Simulation summary

| Compound | Space group | Theory | Result |
|---|---|---|---|
| tetragonal GaIn2LiAs2Se2 | No. 115 | an optimally tuned hybrid (PBE-based, with a spin-orbit correction) | theoretical smallest vertical gap minus fundamental gap at the optimally tuned hybrid level 0.00 eV |
| tetragonal LaTeCl | No. 129 | an optimally tuned hybrid (PBE-based, with a spin-orbit correction) | theoretical smallest vertical gap minus fundamental gap at the optimally tuned hybrid level 0.00 eV |
| orthorhombic Al2N3H3 | No. 36 | an optimally tuned hybrid (PBE-based) | theoretical smallest vertical gap minus fundamental gap at the optimally tuned hybrid level 0.00 eV; tuned percentage of short-range HF exchange 30.1 %; quadratic spread of the Wannier function used to tune the functional 3.90 Å² |
| monoclinic Al2PbO4 | No. 4 | an optimally tuned hybrid (PBE-based, with a spin-orbit correction) | theoretical smallest vertical gap minus fundamental gap at the optimally tuned hybrid level 0.02 eV |
| 8H-SiC | No. 186 | an optimally tuned hybrid (PBE-based) | theoretical smallest vertical gap minus fundamental gap at the optimally tuned hybrid level 1.20 eV; tuned percentage of short-range HF exchange 26.1 %; quadratic spread of the Wannier function used to tune the functional 2.07 Å² |
| CuAu-ordered InGaP2 | P-4m2 | an optimally tuned hybrid (PBE-based, with a spin-orbit correction) | theoretical smallest vertical gap minus fundamental gap at the optimally tuned hybrid level 0.00 eV |
| hexagonal ScYO3 | No. 185 | an optimally tuned hybrid (PBE-based, with a spin-orbit correction) | theoretical smallest vertical gap minus fundamental gap at the optimally tuned hybrid level 0.00 eV |
| tetragonal MgP4 | No. 92 | an optimally tuned hybrid (PBE-based) | theoretical smallest vertical gap minus fundamental gap at the optimally tuned hybrid level 0.01 eV; tuned percentage of short-range HF exchange 20.9 %; quadratic spread of the Wannier function used to tune the functional 2.05 Å² |
| tetragonal TiAu2Cu2S4 | No. 132 | an optimally tuned hybrid (PBE-based, with a spin-orbit correction) | theoretical smallest vertical gap minus fundamental gap at the optimally tuned hybrid level 0.15 eV |